Computed values

1. diffusion of the pair of substitutional Ti and a vacancy on Si sites along the (211) twin boundary in C11b WSi2: r2SCAN (remark: not checked against measurements) migration barrier (along [1-20]) 2.96 eV, migration barrier (along [21-5]) 3.38 eV, migration barrier in the easiest direction minus the bulk's 1.71 eV
2. diffusion of the pair of substitutional Ti and a vacancy on Ni sites along the Σ5 (310)[001] symmetric tilt grain boundary in CsCl-type NiAl: PBEsol (remark: not checked against measurements; a path might leave an antisite behind; may depend on the cell's width; a lower path may exist) migration barrier (along [1-30]) 4.15 eV, migration barrier in the easiest direction minus the bulk's -0.83 eV, migration barrier in the easiest direction minus the bulk's, plus the segregation energy -2.77 eV
3. iridium(IV) oxide (P4<sub>2</sub>/mnm), vacancy-mediated migration of tantalum, on Ir's site, paired with a vacancy of Ir: r2SCAN (remark: not checked against measurements; a lower path may be missing; activation energies built on it missed their lab check) migration barrier (along [001]) 5.59 eV, upper bound on the migration barrier (in all three dimensions) 5.74 eV, top of the highest hop in which the guest moves (above the lowest guest-vacancy pair) 3.56 eV
4. molybdenum (Im-3m), vacancy-mediated migration of calcium, on Mo's site, paired with a vacancy of Mo: PBEsol on r²SCAN geometries (remark: not checked against measurements) migration barrier (in all three dimensions) 1.53 eV, top of the highest hop in which the guest moves (above the lowest guest-vacancy pair) 0.27 eV, solute-vacancy binding energy (positive if they attract) 0.52 eV
5. diffusion of the interstitial F along the Σ11 (113)[1-10] symmetric tilt grain boundary in L12 Al3Sc: r2SCAN (remark: not checked against measurements) migration barrier (along [1-10]) 0.94 eV, migration barrier (along [33-2]) 1.32 eV, migration barrier in the easiest direction minus the bulk's 0.35 eV, migration barrier in the easiest direction minus the bulk's, plus the segregation energy -0.97 eV
6. vanadium(III) nitride (P-6m2), vacancy-mediated migration of germanium, on V's site, paired with a vacancy of V: optB86b-vdW on r²SCAN geometries (remark: not checked against measurements; a structure wasn't relaxed in its final electronic state; activation energies built on it missed their lab check) migration barrier (within the (001) plane) 2.71 eV, upper bound on the migration barrier (in all three dimensions) 2.95 eV, top of the highest hop in which the guest moves (above the lowest guest-vacancy pair) 0.46 eV
7. cobalt disilicide (Fm-3m), interstitial indium diffusion: RPBE on r²SCAN geometries (remark: not checked against measurements) migration barrier (in all three dimensions) 2.27 eV, solution energy at the highest saddle (against bulk In) 5.51 eV, energy of the true interstitial above the lowest form, where it takes a host atom's site 1.48 eV, migration barrier as a true interstitial, never resting on a host atom's site 2.61 eV
8. alpha-quartz germanium(IV) oxide, interstitial aluminum diffusion, path: the lowest for long-range travel, charge +1: r2SCAN (remark: not checked against measurements) migration barrier 2.56 eV, migration volume (positive if pressure raises the barrier) -30.7 Å³, slope of the migration barrier with tensile biaxial strain in the (001) plane 122 meV/%, slope of the migration barrier with tensile strain under uniaxial stress along [100] (minimum over orientations) 8 meV/%, slope of the migration barrier with tensile strain under uniaxial stress along [100] (maximum over orientations) 81 meV/%
9. ZrC (Fm-3m), Ag migration by the vacancy mechanism, on C's site, paired with a vacancy of C: optB86b-vdW on r²SCAN geometries (remark: not checked against measurements; activation energies built on it missed their lab check) migration barrier (in all three dimensions) 3.36 eV, top of the highest hop in which the guest moves (above the lowest guest-vacancy pair) 2.12 eV
10. diffusion of the interstitial C along the coincidence interface of tetragonal WSi2(110) with Ta-terminated WC-type TaN(0001), matched at 4:9 surface cells, rotated by 0.2°, TaN strained by 3.1% and 2.3%: RPBE (remark: the same calculation in r2SCAN missed its lab check; an idealized interface) migration barrier (along [-111]) 1.97 eV, migration barrier (in the plane, perpendicular to [-111]) 2.11 eV, migration barrier in the easiest direction minus the bulk's 1.17 eV, migration barrier in the easiest direction minus the bulk's, plus the segregation energy -2.86 eV
11. diffusion of the interstitial N along the (112)[1-10] symmetric tilt grain boundary in θ-CuAl2: RPBE (remark: not checked against measurements; some host atoms leave their sites in the lowest form) migration barrier (along [1-10]) 1.73 eV, migration barrier (along [11-1]) 1.73 eV, migration barrier in the easiest direction minus the bulk's 0.23 eV, migration barrier in the easiest direction minus the bulk's, plus the segregation energy 0.11 eV
12. zirconium (P6<sub>3</sub>/mmc), vacancy-mediated migration of bismuth, on Zr's site, paired with a vacancy of Zr: RPBE on r²SCAN geometries (remark: not checked against measurements) migration barrier (within the (001) plane) 0.70 eV, upper bound on the migration barrier (in all three dimensions) 0.83 eV, top of the highest hop in which the guest moves (above the lowest guest-vacancy pair) 0.66 eV, solute-vacancy binding energy (positive if they attract) 0.27 eV
13. diffusion of the O vacancy along the Σ5 (310)[001] symmetric tilt grain boundary in rock-salt MgO, charge 0: HSE06 (remark: the same calculation in r2SCAN missed its lab check; not relaxed in its magnetic state) migration barrier (along [001]) 3.03 eV, migration barrier (along [1-30]) 3.44 eV, migration barrier in the easiest direction minus the bulk's -1.72 eV, migration barrier in the easiest direction minus the bulk's, plus the segregation energy -2.32 eV
14. iridium monosilicide (Pnma), vacancy-mediated migration of iron, on Ir's site, paired with a vacancy of Ir, axes b < a < c: r2SCAN (remark: not checked against measurements; an upper bound; activation energies built on it missed their lab check) migration barrier (along [010]) 2.98 eV, upper bound on the migration barrier (within the (100) plane) 3.12 eV, upper bound on the migration barrier (in all three dimensions) 3.18 eV, top of the highest hop in which the guest moves (above the lowest guest-vacancy pair) 2.56 eV
15. TiSi (Pnma), Li migration by the vacancy mechanism, on Si's site, paired with a vacancy of Si, axes b < c < a: r2SCAN (remark: not checked against measurements; activation energies built on it missed their lab check) migration barrier (along [010]) 2.47 eV, upper bound on the migration barrier (within the (001) plane) 2.92 eV, upper bound on the migration barrier (in all three dimensions) 3.07 eV, top of the highest hop in which the guest moves (above the lowest guest-vacancy pair) 2.47 eV
16. diffusion of the pair of substitutional Mn and a vacancy on Si sites along the (131) twin boundary in C54 TiSi2, with a the shortest axis and c the longest: RPBE (remark: not checked against measurements) migration barrier (along [10-1]) 1.29 eV, migration barrier (in the plane, perpendicular to [10-1]) 1.81 eV, migration barrier in the easiest direction minus the bulk's 0.55 eV, migration barrier in the easiest direction minus the bulk's, plus the segregation energy -1.07 eV